Calculated properties

When the initial uptake of tetrakis(dimethylamido)molybdenum after the inhibitor acetylacetone (enol) (100 Pa; a layer with a one-molecule gap in each cell wherever it stays) on bare TiN(100) versus amorphous SiO2 with 4.1 OH per nm² (partial pressure of the precursor: 10 Pa) is calculated with transition-state theory on optB88-vdW//r2SCAN+rVV10 (no better than guessing on published processes) (remark: r2SCAN+rVV10 missed its lab check on sticking probabilities; first steps on ideal surfaces, not a film's selectivity; one patch of a glass that a learned potential made; the slab has a lower form; this approach missed its lab check on selectivity; uptake on SiO2 may be too high; uptake on TiN(100) is rough), the base-10 logarithm of the TiN(100)-to-SiO2 uptake rate ratio at 150 °C is -31.5, the base-10 logarithm of the TiN(100)-to-SiO2 uptake rate ratio at 250 °C is -27.5 and the base-10 logarithm of the TiN(100)-to-SiO2 uptake rate ratio at 350 °C is -25.4.